Calculated properties

With r²SCAN, we obtain for Li3SmDy2Se6 (#12) an electron DOS effective mass of 1.1 m0, an effective density of states in the conduction band at room temperature of 3.1e+19 cm^-3, an energy of the next conduction band above the lowest one of 0.55 eV, a m_h of 0.76 m0, a hole density-of-states effective mass of 2.0 m0 and an effective valence band density of states (300 K) of 7.3e+19 cm^-3. Calculations on CsZn4Sb3O12 (#146) with r²SCAN yield an electron DOS effective mass of 0.28 m0, an effective density of states in the conduction band at room temperature of 3.7e+18 cm^-3, an energy of the next conduction band above the lowest one of 2.85 eV, a m_h of 6.4 m0, a hole density-of-states effective mass of 16 m0 and an effective valence band density of states (300 K) of 1.7e+21 cm^-3. Calculations on K6NpO6 (#148) with r²SCAN yield an electron DOS effective mass of 9.9 m0, an effective density of states in the conduction band at room temperature of 7.8e+20 cm^-3, a gap to the next-higher conduction band in the same spin channel of 0.00 eV, a separation between E_c↑ and E_c↓ of 0.01 eV, a hole density-of-states effective mass of 27 m0 and an effective valence band density of states (300 K) of 3.6e+21 cm^-3. With r²SCAN+rVV10, we obtain for C16H12Cl2CoN8 (#2) an electron DOS effective mass of 3.3 m0, an effective density of states in the conduction band at room temperature of 1.5e+20 cm^-3, a gap to the next-higher conduction band in the same spin channel of 0.92 eV, a separation between E_c↑ and E_c↓ of 0.97 eV, a m_h of 3.5 m0 and a hole density-of-states effective mass of 4.8 m0.